RPBE ΔSCF on r2SCAN+rVV10 geometries gives a surface Co atom (bonded to 9 Co, and to Cl of the adsorbate; 0.1 Å above the adsorbate-free surface's top heavy atom; one of 6 alike) beside reacted AlCl3 (split into AlCl (on Co) and 2 × Cl (on Co)) on bare Co(0001) (coverage 1.19 per nm²) (remark: its lab check passed, but had no case like this; other products may be lower; about the mean of a spin-split line) a XPS chemical shift of Co 2p3/2 from the substrate component of -0.17 eV.
r2SCAN ΔSCF on r2SCAN+rVV10 geometries predicts that a surface Co atom (bonded to 7 Si, and to S of the adsorbate; 0.6 Å below the adsorbate-free surface's top heavy atom) beside intact adsorbed SO2 on Si-terminated bare CoSi2(111) surface (outermost trilayer Si-Co-Si) (adsorbed at a surface density of 0.91 × 10¹⁴ per cm²) (remark: its lab check passed, but had no case like this) has a XPS chemical shift of Co 2p3/2 from the substrate component of 0.15 eV, an initial-state contribution to the substrate-referenced cobalt 2p3/2 binding-energy shift of 0.20 eV and a relaxation contribution to the Co 2p3/2 chemical shift with respect to the substrate peak of -0.05 eV.